DFT results

Al2NP (space group R3m) | DFT (PBE) | bulk modulus B: 111 GPa
La2CoIn8 (space group P4/mmm) | PET-OMat-S (machine-learned potential) | bulk modulus B: 56 GPa